Computed values

Calculations on Sb4Se4BrCl3 (Cm) with r2SCAN+D3(BJ) yield an average distance between Cl and its 3 nearest neighbours of 2.883 angstrom and an average distance between Br and its 3 nearest neighbours of 3.012 angstrom.